Calculated properties

According to r2SCAN on HSE06 geometries, the complex formed by a vacancy on the O sublattice and Zr-site Ta in monoclinic zirconium(IV) oxide (charge 0, spin 1/2, on the O site with 4 Zr at a mean 2.21 Å, about C1 symmetry, nucleus: Zr with 7 O at 2.05 to 2.27 Å, 3.42 Å from the atom with the most spin) (remark: not checked against measurements) has a quadrupole coupling eQVzz/h of ⁹¹Zr of -23.7 MHz. At the r2SCAN on HSE06 geometries level, Ir at an interstitial site in 4H-carborundum [P63mc] (4H polytype, charge 0, spin 1/2, about C1 symmetry, nucleus: Si with 4 C at 1.80 to 1.89 Å, 5.38 Å from the atom with the most spin) shows a net spin on the atom (in its Voronoi cell) of 0.007 electrons. According to r2SCAN-D4//ωB97X-D3(BJ), the reactant complex of the gas-phase protolysis In(NH2)F2 + NH3 → In(NH2)2F + HF (singlet) (remark: not checked against measurements) has an enthalpy at 298 K relative to the separated reactants of -115.1 kJ/mol. At the BEEF-vdW on rev-vdW-DF2 geometries level, an ordered monolayer of the carboxylic acid C3H6O2 (R-COOH → RCOO* + H*, R = ethyl, H* on a surface anion) on bare GaN(10-10) surface (2.43 molecules per square nanometre, with 2 in the computational cell) (remark: not checked against measurements) shows a reaction energy per molecule (from the uncoated surface and the gas, negative if favourable) of -3.28 eV. According to PBE0-D3(BJ)//ωB97X-D3(BJ), the reactant complex of the gas-phase oxidative addition Ru(CH3)Cp(CO) + H2O → RuH(CH3)Cp(OH)(CO) (singlet spin state) (remark: not checked against measurements) has an enthalpy at 298 K relative to the separated reactants of -61.1 kJ/mol. At the HISS level, Al-site Au in wurtzite aluminium nitride [P63mc] (total spin moment of 1 μB in the -1 charge state and 0 μB in the -2 charge state) (remark: the carrier changes its orbital on the way; such barriers missed their lab check, and real ones can be far lower) shows a Marcus capture barrier (electron capture at charge -1) of 2.36 eV and a Marcus capture barrier (hole capture at charge -2) of 1.98 eV. At the RPBE on rescaled r2SCAN geometries level, a freestanding 0.48 nm thick membrane with (110) surface orientation, made of ScAl [Pm-3m] (2-layer slab at 300 K, current in the [1-10] direction) (remark: not checked against measurements) shows a ballistic conductance per width (Fermi level shifted by -0.2 eV) of 3.70 G₀/nm, a ballistic conductance per width (Fermi level shifted by -0.1 eV) of 4.17 G₀/nm, a ballistic conductance per width (Fermi level shifted by +0.1 eV) of 4.44 G₀/nm and a ballistic conductance per width (Fermi level shifted by +0.2 eV) of 3.62 G₀/nm. According to PBEsol on HSE06 geometries, Ga-site Os in β-gallium sesquioxide (charge +2, spin 3/2, on the Ga site with 6 O at a mean 2.00 Å, about Cs symmetry, nucleus: Ga with 4 O at 1.82 to 1.92 Å, 3.39 Å from the atom with the most spin) (remark: the isotropic part lacks core polarization) has an isotropic ⁶⁹Ga hyperfine coupling a of 14.0 MHz and an axial ⁶⁹Ga hyperfine coupling b (A∥ = a + 2b) of 1.40 MHz. According to r2SCAN meta-GGA, Nb_W substitutional defect in amorphous Ru46W28N26 (averaged over sites) (remark: not checked against measurements; a learned potential made the glass; only 2 sites gave a value) has a substitution energy (against bulk Nb and bulk W) of -1.29 eV. According to optB88-vdW//rev-vdW-DF2, AlHI2 adsorbed on Al/Cu-terminated θ-CuAl2(101) (remark: the same calculation in rev-vdW-DF2 missed its lab check on binding energies) has a harmonic free energy of adsorption at 10 Pa (200 °C) of -0.46 eV, a harmonic free energy of adsorption at 10 Pa (300 °C) of -0.20 eV and a harmonic free energy of adsorption at 10 Pa (400 °C) of 0.05 eV. At the PBEsol ΔSCF on r2SCAN geometries level, the complex formed by Hf-site Si and Hf-site Al in HfZrO4 (hafnium zirconate) [Pc] (polar orthorhombic phase, Hf and Zr in alternate (001) planes, charge -1, atom: Al with 6 O at 1.88 to 2.01 Å, part of the defect) (remark: such values missed their lab check, which had only other elements) shows a core-level Al 2p binding-energy shift (relative to Al on Hf's site at charge -1) of -0.16 eV. According to PBEsol on r2SCAN geometries, vacancy-mediated migration of Ga in HfC (hafnium(IV) carbide) [Fm-3m] (occupying the C lattice site, associated with a missing C atom) (remark: the same calculation in r2SCAN missed its lab check) has an activation energy of diffusion at a fixed vacancy concentration of 3.12 eV. At the optB88-vdW//rev-vdW-DF2 level, Ti(N(CH3)2)2Cl2 adsorbed on Al-terminated Al3Ti(110) precovered with 17.1 Al per nm² (supercell area of 1.4 nm²) (remark: the same calculation in rev-vdW-DF2 missed its lab check on clean surfaces) shows an adsorption energy (negative if bound) of -0.97 eV and a change in adsorption energy from the clean surface (positive if weaker) of 1.27 eV. At the r2SCAN with half a core hole level, an O atom (neighbours Ga at 1.85 Å (which has 4 O), Ga at 1.90 Å (5 O), In at 2.12 Å (6 O); 3.77 Å from the defect) at an O vacancy (charge +2; the missing O was bonded to 2 Ga and 1 Zn; nearest metals Zn at 2.0 Å, Ga at 2.4 Å, Ga at 3.0 Å, Zn at 3.5 Å and In at 3.6 Å) in amorphous In-Ga-Zn oxide (In:Ga:Zn = 1:4:1) (remark: such values missed their lab check; a learned potential made the glass) shows a shift of the onset of the O K-edge absorption (relative to the same atom without the defect) of -0.67 eV and a shift of the centroid of the O K-edge absorption (relative to the same atom without the defect) of 0.93 eV. According to r2SCAN+rVV10, a surface O atom (bonded to H, and to Mo of the adsorbate; donating an H bond to O; 0.9 Å above the adsorbate-free surface's top heavy atom) beside reacted MoCl5 (turned into Cl5HMoO (with OH from the slab, with no bond to the surface)) on hydroxylated α-Al2O3(0001), with 15.3 bridging OH per nm² (coverage 0.73 per nm²) (remark: other products may be lower) has a bond length O-H of 1.04 Å, a bond length O-Mo (to the adsorbate) of 1.90 Å and a hydrogen-bond length from H to its acceptor (donated to O) of 1.56 Å. According to PBE0-D3(BJ)/SMD//B3LYP-D4, the aqueous cleavage of the Ge-Ge bond of Ge(OH)2-Ge on an edge of a ten-atom cage cut from germanium and capped with H, as on a (100) face (a cluster model of germanium) by water (pure water, 3 explicit water molecules added, direct reaction, no adduct formed) (remark: this method missed its lab check; no saddle was found, so a constrained structure stands in for it) has a Gibbs energy of the first transition state relative to the separated reactants (Ge-O forms and Ge-Ge breaks, 25 °C) of 129.0 kJ/mol. According to harmonic transition-state theory on RPBE//rev-vdW-DF2, cleavage of RuCl4* into RuCl3* and Cl* on CsCl-structured RuSi(110) with Ru/Si termination and 14.4 preadsorbed Si per nm² (supercell area of 0.97 nm²) (remark: the surface itself rearranges; the layer rearranges into a higher form than its reference, and a lower one may exist; an adsorbed state may be short-lived; no saddle was found on the path; further bonds break past the saddle) has a log10 of the backward rate constant in s⁻¹ (300 °C, per site at unit coverages) of -26.2. At the HSE06 hybrid DFT level, B-site Cr in zinc-blende boron nitride (charge -2, spin 5/2, about Td symmetry, nucleus: B with 4 N at 1.55 to 1.57 Å, 4.41 Å from the atom with the most spin, mean of 12 alike) (remark: in a test radical the isotropic part was over 25% off the all-electron value) shows a principal ¹¹B hyperfine value (smallest in size) of 0.04 MHz, a principal ¹¹B hyperfine value (middle in size) of -0.13 MHz, a principal ¹¹B hyperfine value (largest in size) of 0.69 MHz and a core-polarization part of the isotropic ¹¹B hyperfine coupling of -0.07 MHz. At the HSE06 on r2SCAN geometries level, a Ga atom (bonded to 5 O; 3.67 Å from the defect) at an O vacancy holding two H (charge +2; as one H on metal and a hydroxyl; the missing O was bonded to 3 Ga; nearest metals Ga at 1.9 Å, Ga at 2.2 Å, Ga at 2.3 Å, In at 3.5 Å and Ga at 3.7 Å) in amorphous In-Ga mixed oxide with a molar In-to-Ga ratio of 1:5 (remark: such values missed their lab check; a learned potential made the glass) shows a quadrupole coupling C_Q of ⁷¹Ga of 22.0 MHz. According to LAK ΔSCF on r2SCAN geometries, a Ga atom (neighbours O at 1.82, 1.87 and 1.92 Å; H at 1.54 Å; nearest metal Zn at 2.96 Å; 1.54 Å from the defect) at an O vacancy holding one H (charge -1; as H on metal; the missing O was bonded to 2 Ga and 1 Zn; nearest metals Zn at 1.7 Å, Ga at 1.7 Å, Ga at 2.1 Å, Zn at 3.4 Å and Ga at 3.5 Å) in amorphous Ga-Zn mixed oxide with a molar Ga-to-Zn ratio of 1:1 (remark: not checked against measurements; a learned potential made the glass; metals trap two of the electrons; without the cell's charged background, about 0.2 eV higher per unit of positive charge) has a core-level Ga 2p binding-energy shift (relative to its element's mean in the defect-free film) of -0.38 eV. According to transition-state theory on r2SCAN+rVV10 with RPBE's prefactor, a single Ag adatom at a close-packed step of Ni(100) (remark: this method missed its lab check on barriers) has a rate per path of hopping on the terrace (25 °C) of 230000 s⁻¹, a rate per path of hopping on the terrace (100 °C) of 5.6e+06 s⁻¹, a rate per path of hopping on the terrace (250 °C) of 2.2e+08 s⁻¹ and a rate per path of hopping on the terrace (400 °C) of 1.6e+09 s⁻¹. At the harmonic transition-state theory on RPBE//rev-vdW-DF2 level, SiHCl3* → SiCl3* + H* on Co/Si-terminated CoSi(100) with 4.3 preadsorbed PF3 per nm² (supercell area of 1.17 nm²) (remark: an adsorbed state may be short-lived; may be too fast, as any rise to the separated fragments isn't counted; the reactant is unbound in this method, so this means little) shows a log10 of the forward rate constant in s⁻¹ (200 °C) of 0.2, a log10 of the forward rate constant in s⁻¹ (300 °C) of 2.3 and a log10 of the forward rate constant in s⁻¹ (400 °C) of 3.7. At the r2SCAN+rVV10//rev-vdW-DF2 level, the reaction Ru(dmbd)(CO)3* → Ru(CH3C(CH)C(CH2)CH3)(CO)3* + H* on Ru(0001) precovered with 3.8 NH per nm² (1.59 nm² cell, dmbd: 2,3-dimethylbutadiene) (remark: the same calculation in rev-vdW-DF2 missed its lab check on clean surfaces' barriers; a ligand is bound by another atom than usual; DFT didn't follow the whole path) shows an activation barrier from the adsorbed reactant of 0.59 eV. According to BEEF-vdW on rev-vdW-DF2 geometries, an ordered monolayer of the carboxylic acid C9H18O2 (R-COOH → RCOO* + ½ H2, R = octyl) on bare RuAl(110) (5.32 molecules per nm², 2 per cell) (remark: not checked against measurements; r2SCAN+rVV10's magnetism here may be an artefact) has a reaction energy per molecule (from the uncoated surface and the gas, negative if favourable) of -1.39 eV and a work function of the uncoated surface of 4.91 eV.